Compound & Space group & Functional & net magnetization [μB per atom] \\
\hline
Th2FeSnN2As2 & P-4m2 & BEEF-vdW & 0.3 \\